## Ni5Be2H2 [P4/mmm]
r2SCAN results
remark: the magnetic order is undecided
net magnetization: 0.03 Bohr magnetons per atom

## BaAg2MgV2O8 [P-3]
r2SCAN results
net magnetization: 0.00 Bohr magnetons per atom

## LiCu [Pm-3m]
r2SCAN results
net magnetization: 0.00 Bohr magnetons per atom

## chalcopyrite ZnSiP2
r2SCAN results
net magnetization: 0.00 Bohr magnetons per atom

## Cs2H(SH) [I4/m]
r²SCAN+rVV10 results
net magnetization: 0.00 Bohr magnetons per atom

## PbIBr [Pmn21]
rev-vdW-DF2 results
net magnetization: 0.00 Bohr magnetons per atom

## NaCuIn2S4 [I-42m]
r2SCAN results
net magnetization: 0.00 Bohr magnetons per atom

## Na3MoO3F3 [R3]
r2SCAN results
net magnetization: 0.00 Bohr magnetons per atom

## CaPbS2 [R-3m]
r2SCAN results
net magnetization: 0.00 Bohr magnetons per atom

## Pb2InNb3O10 [Pmc21]
r2SCAN results
net magnetization: 0.00 Bohr magnetons per atom

## CaGa2Br4 [Cmmm]
r²SCAN+D3 results
net magnetization: 0.00 Bohr magnetons per atom

## PClO3 [P21]
r²SCAN+rVV10 results
net magnetization: 0.00 Bohr magnetons per atom

## Ba3Nd2Y2O9 [R32]
r2SCAN results
remark: 4f moments left out
net magnetization: 0.00 Bohr magnetons per atom

## CaNi2Zn2 [I4/mmm]
PBEsol results
net magnetization: 0.00 Bohr magnetons per atom

## In6Te2Se7 [P31m]
PBE results
net magnetization: 0.00 Bohr magnetons per atom

## Ag3TeI [Pc]
r²SCAN+rVV10 results
net magnetization: 0.00 Bohr magnetons per atom

## BiTaO4 [P-1]
r2SCAN results
net magnetization: 0.00 Bohr magnetons per atom

## AsSCl [P21/c]
HSE06+D3 results
net magnetization: 0.00 Bohr magnetons per atom

## CaCdPCl [P-3m1]
r²SCAN+rVV10 results
net magnetization: 0.00 Bohr magnetons per atom

## Rb3CuTiS4 [C2]
LDA results
net magnetization: 0.00 Bohr magnetons per atom

## Mg2IrH3 [I-42m]
PBEsol results
net magnetization: 0.00 Bohr magnetons per atom

## Hg2Br [C2/m]
r²SCAN+rVV10 results
net magnetization: 0.00 Bohr magnetons per atom

## Li2SrO2 [P-3m1]
r²SCAN+rVV10 results
net magnetization: 0.00 Bohr magnetons per atom

## V3S [I-42m]
r²SCAN+rVV10 results
net magnetization: 0.00 Bohr magnetons per atom

## CaPdIn [Pnma]
r2SCAN results
net magnetization: 0.00 Bohr magnetons per atom

## Ac3InN [Pm-3m]
PBEsol results
net magnetization: 0.00 Bohr magnetons per atom

## LaSBr [Pmn21]
PBE results
net magnetization: 0.00 Bohr magnetons per atom

## Li2In3 [Cmmm]
r2SCAN results
net magnetization: 0.00 Bohr magnetons per atom

## Tl2SrI4 [I4/mmm]
r²SCAN+rVV10 results
net magnetization: 0.00 Bohr magnetons per atom

## CuAlGe2As4 [I-4]
r²SCAN+rVV10 results
net magnetization: 0.00 Bohr magnetons per atom

## K3BAs2 [C2/c]
r²SCAN+rVV10 results
net magnetization: 0.00 Bohr magnetons per atom

## ZrTi3As2 [I4/mmm]
r2SCAN results
net magnetization: 0.00 Bohr magnetons per atom